Calculated properties

At the GGA-PBE level, Al4IrEuSi2 [P4/mmm, no. 123] shows a formation enthalpy of -0.60 eV/atom. According to GGA-PBE, Ba3BO3As [P63/mmc, no. 194] has a formation enthalpy of -2.30 eV/atom. At the r2SCAN+rVV10 level, Zr3MnN [Cmcm] shows a formation enthalpy of -0.88 eV/atom. At the r²SCAN level, ZnMoB [Cmcm, no. 63] shows a formation enthalpy of -0.25 eV/atom. At the rev-vdW-DF2 level, RbI [P63/mmc, no. 194] shows a formation enthalpy of -1.44 eV/atom. As measured, RbI (NaCl type, Fm-3m) has a formation enthalpy of -330.5 kJ/mol, or -1.713 eV/atom (298 K). According to GGA-PBEsol, BaAgO2 [P4/mmm] has a formation enthalpy of -1.51 eV/atom. According to r2SCAN+U, VMnO4 [Imma, no. 74] has a formation enthalpy of -2.12 eV/atom. At the GGA-PBE level, brucite (MgO2H2) shows a formation enthalpy of -1.72 eV/atom. In experiments on it, the formation enthalpy is -925 kJ/mol (298 K). At the r²SCAN level, RbTlS [P63/mmc] shows a formation enthalpy of -0.74 eV/atom. At the r²SCAN level, InNi2Y [Pmma, no. 51] shows a formation enthalpy of -0.47 eV/atom. At the HSE level, Al(CO3)(OH) [Cc, no. 9] shows a formation enthalpy of -1.91 eV/atom. At the r²SCAN level, Y6CoBi2 [P21/c] shows a formation enthalpy of -0.47 eV/atom.